First-principles data

According to r2SCAN, Cu22Si7 (Fm-3m, No. 225) has a shear modulus of 47 GPa and a Young's modulus of 128 GPa. According to r2SCAN, Bi12TiO20 (I23) has a shear modulus of 32 GPa and a Young's modulus of 81 GPa. At the r2SCAN+U level, BaMnO6Te (P312, No. 149) shows a shear modulus of 47 GPa and a Young's modulus of 122 GPa. According to r2SCAN, OSc3Zr (C2/m, No. 12) has a shear modulus of 38 GPa and a Young's modulus of 99 GPa. At the r2SCAN+rVV10 level, ZrCoGe2 (P4/nmm) shows a shear modulus of 87 GPa and a Young's modulus of 211 GPa. At the r2SCAN level, AlS (R3m) shows a shear modulus of 16 GPa and a Young's modulus of 40 GPa. At the r2SCAN level, Bi3HfZr2 (Cmcm, No. 63) shows a shear modulus of 54 GPa and a Young's modulus of 135 GPa. At the r2SCAN+rVV10 level, AgSb3 (R-3m) shows a shear modulus of 26 GPa and a Young's modulus of 70 GPa. At the r2SCAN level, GePd8 (I4/mmm, No. 139) shows a shear modulus of 30 GPa and a Young's modulus of 85 GPa. At the r2SCAN level, AgZn2InS4 (I-4) shows a shear modulus of 24 GPa and a Young's modulus of 65 GPa. At the r2SCAN level, AsBaPd3 (Imma, No. 74) shows a shear modulus of 27 GPa and a Young's modulus of 74 GPa. At the r2SCAN level, MoAlGe (Fdd2) shows a shear modulus of 107 GPa and a Young's modulus of 267 GPa. At the r2SCAN level, As2InPd7 (I4/mmm, No. 139) shows a shear modulus of 42 GPa and a Young's modulus of 114 GPa. At the r2SCAN level, B2 InPd shows a shear modulus of 35 GPa and a Young's modulus of 97 GPa. At the r2SCAN level, HfNi2Sb (P6_3/mmc, No. 194) shows a shear modulus of 69 GPa and a Young's modulus of 182 GPa. At the r2SCAN level, Ge6Os7Sc4 (Im-3m, No. 229) shows a shear modulus of 91 GPa and a Young's modulus of 237 GPa.